## a-In–Ga–Zn–O with cation ratio In:Ga:Zn = 4:1:1, O atom (bonded to 3 In; 3.33 Å from the defect) at interstitial H (charge -1; as H on metal; nearest metals Zn at 1.6 Å, In at 1.9 Å, Ga at 2.8 Å, In at 2.9 Å and Ga at 3.0 Å)
HSE06 on r2SCAN geometries results
remark: such values missed their lab check; a learned potential made the glass; usually not the lowest form at this charge; includes a lasting rearrangement of the glass
¹⁷O C_Q: 3.74 MHz

## a-In–Ga–Zn–O with cation ratio In:Ga:Zn = 10:1:1, O atom (bonded to 1 In, 1 Ga and 1 Zn at 1.83 to 2.13 Å), no defects, quench #7
LAK on r2SCAN geometries results
remark: such values missed their lab check; a learned potential made the glass; the sign means little, as η is near 1
¹⁷O C_Q: -4.07 MHz

## amorphous Ga-Zn-O with Ga:Zn = 1:5, O atom (bonded to 4 Zn at 1.98 to 2.01 Å), no defects, quench #6
r2SCAN with semicore states results
remark: such values missed their lab check; a learned potential made the glass
¹⁷O C_Q: -1.81 MHz

## amorphous In-Ga-O with In:Ga = 2:1, O atom (bonded to 1 In and 2 Ga; 3.30 Å from the defect) at an O vacancy with one H 2.6 Å away (charge -1; as H on metal; the missing O was bonded to 2 In and 1 Ga; the metals nearest to the vacant site are In at 1.4 Å, In at 1.9 Å, Ga at 2.2 Å, In at 3.4 Å and In at 3.4 Å)
HSE06 on r2SCAN geometries results
remark: such values missed their lab check; a learned potential made the glass; metals trap two of the electrons, and in HSE06 such forms are almost never as stable as charge +1
¹⁷O C_Q: 5.28 MHz

## a-In–Ga–Zn–O with cation ratio In:Ga:Zn = 1:4:1, O atom (bonded to 2 In, 1 Ga and 1 Zn; to 1 In, 1 Ga and 1 Zn without the defect; 3.95 Å from the defect) at interstitial H (charge -1; as H on metal; nearest metals Ga at 1.7 Å, Ga at 1.8 Å, Ga at 2.6 Å, Zn at 2.7 Å and In at 3.1 Å)
DFT (r2SCAN) results
remark: such values missed their lab check; a learned potential made the glass; usually not the lowest form at this charge
¹⁷O C_Q: 2.51 MHz
η (EFG): 0.70

## a-In–Ga–Zn–O with cation ratio In:Ga:Zn = 1:3:2, O atom (bonded to 2 Ga and 2 Zn; 2.53 Å from the defect) at an O vacancy with one H 2.6 Å away (charge -1; as H on metal; the missing O was bonded to 1 Ga and 3 Zn; the metals nearest to the vacant site are Ga at 1.5 Å, Zn at 1.7 Å, Zn at 1.8 Å, Zn at 3.0 Å and Ga at 3.3 Å)
HSE06 on r2SCAN geometries results
remark: such values missed their lab check; a learned potential made the glass; metals trap two of the electrons, and in HSE06 such forms are almost never as stable as charge +1; the sign means little, as η is near 1
¹⁷O C_Q: 1.78 MHz

## amorphous In-Zn oxide (In:Zn = 5:1), O atom (bonded to 3 In; to 4 In without the defect; 1.57 Å from the defect) at an O vacancy (charge +2; the missing O was bonded to 3 In and 1 Zn; nearest metals Zn at 1.3 Å, In at 2.3 Å, In at 2.4 Å, In at 2.9 Å and Zn at 3.2 Å)
LAK on r2SCAN geometries results
remark: such values missed their lab check; a learned potential made the glass; includes a lasting rearrangement of the glass
¹⁷O C_Q: 4.63 MHz

## am-In$_2$O$_3$, O atom (bonded to 4 In; 3.40 Å from the defect) at an O vacancy (charge +2; the missing O was bonded to 4 In; nearest metals In at 2.5 Å, In at 2.5 Å, In at 2.5 Å, In at 2.7 Å and In at 3.5 Å)
LAK on r2SCAN geometries results
remark: such values missed their lab check; a learned potential made the glass
¹⁷O C_Q: -0.83 MHz

## a-In–Ga–Zn–O with cation ratio In:Ga:Zn = 3:2:1, O atom (neighbours Ga at 1.84 Å (which has 4 O), In at 2.12 Å (5 O), In at 2.21 Å (6 O); 2.47 Å from the defect) at an O vacancy (charge 0; the missing O was bonded to 2 In and 2 Ga; nearest metals Ga at 1.7 Å, Ga at 1.8 Å, In at 2.0 Å, In at 2.4 Å and In at 3.5 Å)
DFT (r2SCAN) results
remark: such values missed their lab check; a learned potential made the glass; includes a lasting rearrangement of the glass
¹⁷O C_Q: 4.23 MHz
η (EFG): 0.13

## a-In–Ga–Zn–O with cation ratio In:Ga:Zn = 5:1:6, O atom (bonded to 1 In and 3 Zn; 3.43 Å from the defect) at an O vacancy holding one H (charge +1; as H on metal; the missing O was bonded to 1 In and 2 Zn; nearest metals Zn at 1.9 Å, Zn at 2.0 Å, In at 2.3 Å, Zn at 2.8 Å and Zn at 3.1 Å)
HSE06 on r2SCAN geometries results
remark: such values missed their lab check; a learned potential made the glass; includes a lasting rearrangement of the glass
¹⁷O C_Q: 2.21 MHz

## a-In–Ga–Zn–O with cation ratio In:Ga:Zn = 5:1:3, O atom (bonded to 2 In and 2 Zn; 3.74 Å from the defect) at an O vacancy with one H 3.8 Å away (charge -1; as H on metal; the missing O was bonded to 1 Ga and 2 Zn; the metals nearest to the vacant site are In at 1.6 Å, In at 1.8 Å, Zn at 1.9 Å, Zn at 3.5 Å and In at 3.6 Å)
HSE06 on r2SCAN geometries results
remark: such values missed their lab check; a learned potential made the glass; it may ionize in a larger cell; metals trap two of the electrons, and in HSE06 such forms are almost never as stable as charge +1
¹⁷O C_Q: -1.71 MHz

## amorphous In-Ga-Zn oxide (In:Ga:Zn = 3:1:1), O atom (bonded to 3 In; to 4 In without the defect; 3.51 Å from the defect) at an O vacancy with one H 2.7 Å away (charge -1; as H on metal; the missing O was bonded to 2 In and 1 Ga; the metals nearest to the vacant site are In at 1.5 Å, Ga at 1.7 Å, In at 2.9 Å, Zn at 3.2 Å and In at 3.3 Å)
LAK on r2SCAN geometries results
remark: such values missed their lab check; a learned potential made the glass; metals trap two of the electrons, and in HSE06 such forms are almost never as stable as charge +1; includes a lasting rearrangement of the glass
¹⁷O C_Q: 3.53 MHz

## amorphous In-Ga-O with In:Ga = 1:2, O atom (bonded to 1 In and 2 Ga; 3.15 Å from the defect) at an O vacancy (charge +2; the missing O was bonded to 1 In and 2 Ga; nearest metals In at 2.1 Å, Ga at 2.2 Å, Ga at 2.4 Å, Ga at 3.0 Å and Ga at 3.7 Å)
HSE06 on r2SCAN geometries results
remark: such values missed their lab check; a learned potential made the glass; includes a lasting rearrangement of the glass
¹⁷O C_Q: 5.08 MHz

## amorphous In-Zn-O with In:Zn = 2:1, O atom (bonded to 2 In and 1 Zn at 1.96 to 2.13 Å), no defects, quench #6
r2SCAN with semicore states results
remark: such values missed their lab check; a learned potential made the glass
¹⁷O C_Q: 3.03 MHz

## a-In–Ga–Zn–O with cation ratio In:Ga:Zn = 3:1:2, O atom (neighbours In at 2.06 Å (which has 6 O), Zn at 2.12 Å (5 O), Zn at 2.17 Å (5 O), In at 2.19 Å (4 O); H at 2.17 Å; 2.17 Å from the defect) at an O vacancy with one H 2.3 Å away (charge -1; as H on metal; the missing O was bonded to 3 In and 1 Ga; the metals nearest to the vacant site are Ga at 1.8 Å, In at 2.1 Å, In at 2.3 Å, In at 2.7 Å and Zn at 3.0 Å)
HSE06 on r2SCAN geometries results
remark: such values missed their lab check; a learned potential made the glass; the structure isn't a minimum in HSE06; it may ionize in a larger cell; metals trap two of the electrons, and in HSE06 such forms are almost never as stable as charge +1; the sign means little, as η is near 1
¹⁷O C_Q: -3.18 MHz
η (EFG): 0.90

## amorphous In-Zn-O with In:Zn = 1:3, O atom (bonded to 2 In and 2 Zn at 1.94 to 2.24 Å), no defects, quench #5
r2SCAN with semicore states results
remark: such values missed their lab check; a learned potential made the glass
¹⁷O C_Q: -2.70 MHz

## amorphous Ga-Zn-O with Ga:Zn = 2:1, O atom (bonded to 1 Ga and 2 Zn; 3.68 Å from the defect) at interstitial H (charge +1; as a hydroxyl; nearest metals Ga at 2.3 Å, Zn at 2.6 Å, Zn at 2.6 Å, Ga at 3.0 Å and Zn at 3.3 Å)
DFT (r2SCAN) results
remark: such values missed their lab check; a learned potential made the glass
¹⁷O C_Q: 4.54 MHz
η (EFG): 0.35

## amorphous Ga-Zn-O with Ga:Zn = 5:1, O atom (bonded to 3 Ga at 1.80 to 2.07 Å), no defects, quench #5
LAK on r2SCAN geometries results
remark: such values missed their lab check; a learned potential made the glass
¹⁷O C_Q: 4.48 MHz

## amorphous Ga-Zn-O with Ga:Zn = 1:2, O atom (bonded to 4 Zn; 3.83 Å from the defect) at interstitial H (charge -1; as H on metal; nearest metals Zn at 1.6 Å, Zn at 1.6 Å, Ga at 3.0 Å, Zn at 3.5 Å and Zn at 3.6 Å)
HSE06 on r2SCAN geometries results
remark: such values missed their lab check; a learned potential made the glass; usually not the lowest form at this charge; includes a lasting rearrangement of the glass
¹⁷O C_Q: 1.13 MHz

## amorphous In-Ga-O with In:Ga = 1:1, O atom (bonded to 3 In and 1 Ga; 3.61 Å from the defect) at an O vacancy holding one H (charge +1; as H on metal; the missing O was bonded to 2 In and 2 Ga; nearest metals Ga at 1.6 Å, In at 2.2 Å, In at 2.3 Å, Ga at 2.6 Å and Ga at 3.6 Å)
DFT (r2SCAN) results
remark: such values missed their lab check; a learned potential made the glass
¹⁷O C_Q: -4.00 MHz
η (EFG): 0.41

## amorphous In-Zn-O with In:Zn = 1:2, O atom (bonded to 1 In and 3 Zn; to 4 Zn without the defect; 2.73 Å from the defect) at an O vacancy (charge +2; the missing O was bonded to 3 In and 1 Zn; nearest metals In at 2.2 Å, Zn at 2.2 Å, In at 2.5 Å, In at 2.5 Å and Zn at 3.2 Å)
HSE06 on r2SCAN geometries results
remark: such values missed their lab check; a learned potential made the glass; includes a lasting rearrangement of the glass
¹⁷O C_Q: 2.84 MHz

## amorphous In-Ga-O with In:Ga = 3:1, O atom (bonded to 3 In and 1 Ga; 3.91 Å from the defect) at an O vacancy holding one H (charge +1; as H on metal; the missing O was bonded to 3 In and 1 Ga; nearest metals Ga at 2.0 Å, In at 2.1 Å, In at 2.2 Å, In at 2.4 Å and In at 3.6 Å)
DFT (r2SCAN) results
remark: such values missed their lab check; a learned potential made the glass
¹⁷O C_Q: 1.97 MHz
η (EFG): 0.89

## amorphous In-Ga-Zn oxide (In:Ga:Zn = 2:3:1), O atom (bonded to 1 In, 1 Ga and 2 Zn; 3.95 Å from the defect) at an O vacancy with one H 2.5 Å away (charge -1; as H on metal; the missing O was bonded to 2 Ga and 1 Zn; the metals nearest to the vacant site are Ga at 1.4 Å, Zn at 1.6 Å, Ga at 2.9 Å, Ga at 3.4 Å and Zn at 3.4 Å)
HSE06 on r2SCAN geometries results
remark: such values missed their lab check; a learned potential made the glass; metals trap two of the electrons, and in HSE06 such forms are almost never as stable as charge +1
¹⁷O C_Q: -3.29 MHz

## a-In–Ga–Zn–O with cation ratio In:Ga:Zn = 2:1:3, O atom (bonded to 1 In and 3 Zn at 1.92 to 2.37 Å), no defects, quench #7
r2SCAN with semicore states results
remark: such values missed their lab check; a learned potential made the glass
¹⁷O C_Q: 3.72 MHz